First-principles data

Ta$_{2}$Nb$_{3}$O$_{11}$Cl$_{2}$ (Amm2) by r2SCAN+D4 → E$_{exf}$ per unit area 9.2 meV Å⁻²
Ta$_{2}$NiTeSe$_{4}$ (Cmcm) by r2SCAN+rVV10 → E$_{exf}$ per unit area 20.2 meV Å⁻²
Ba$_{2}$Pb$_{4}$(OH)$_{2}$S$_{5}$ (R$\bar{3}$m) by vdW-DF3-opt2 → E$_{exf}$ per unit area 18.0 meV Å⁻², single-layer E$_{vac}$ − E$_{VBM}$ (E$_{vac}$ − E$_{F}$ for a metal) 2.32 eV, net magnetic moment per unit area of a freestanding monolayer 0 μB per nm², computed offset of the lowest direct gap above the band gap E$_{g}$ in a free-standing single layer 0.00 eV, computed bulk-to-monolayer band-gap widening -0.13 eV
Nb$_{3}$Si$_{2}$Se$_{6}$F$_{6}$ (P321) by optB86b-vdW → E$_{exf}$ per unit area 7.9 meV Å⁻²
Mn$_{3}$O$_{2}$(TeO$_{3}$)$_{2}$ (C2) by r2SCAN+U+rVV10 → E$_{exf}$ per unit area 34.6 meV Å⁻², exfoliation energy without dispersion correction 16.9 meV Å⁻²
TiNbTe$_{4}$ (Cmcm) by r2SCAN+D4 → E$_{exf}$ per unit area 30.7 meV Å⁻², exfoliation energy without dispersion correction 11.2 meV Å⁻²
Ta$_{4}$MoS$_{10}$ (Cm) by r2SCAN+rVV10 → E$_{exf}$ per unit area 22.9 meV Å⁻², exfoliation energy without dispersion correction 4.6 meV Å⁻²
TaNi$_{2}$Te$_{2}$ (Pnma) by r2SCAN+rVV10 → E$_{exf}$ per unit area 22.7 meV Å⁻²
Rb$_{2}$TlPt$_{3}$Ir$_{3}$B$_{7}$N$_{7}$Te$_{12}$ (P3) by r2SCAN+rVV10 → E$_{exf}$ per unit area 29.7 meV Å⁻²
ZrCl4 (P21212) by r2SCAN+rVV10 → E$_{exf}$ per unit area 13.2 meV Å⁻²
Ta$_{5}$Se$_{2}$ (I4/mmm) by r2SCAN+rVV10 → E$_{exf}$ per unit area 33.8 meV Å⁻², exfoliation energy without dispersion correction 8 meV Å⁻²
H2Si2O3 (C2) by r2SCAN+D4 → E$_{exf}$ per unit area 10.8 meV Å⁻², exfoliation energy without dispersion correction 2.4 meV Å⁻²
Sc4Nb20S41 (R3m) by r2SCAN+rVV10 → E$_{exf}$ per unit area 16.4 meV Å⁻²
Ta$_{4}$Se$_{9}$ (R3m) by r2SCAN+D4 → E$_{exf}$ per unit area 13.9 meV Å⁻², exfoliation energy without dispersion correction 3 meV Å⁻²
Bi$_{10}$MnTe$_{7}$ (C2/m) by r2SCAN+rVV10 → E$_{exf}$ per unit area 27.4 meV Å⁻², exfoliation energy without dispersion correction 10.6 meV Å⁻²
Li5Ta24Se49 (P3m1) by r2SCAN+rVV10 → E$_{exf}$ per unit area 16.2 meV Å⁻²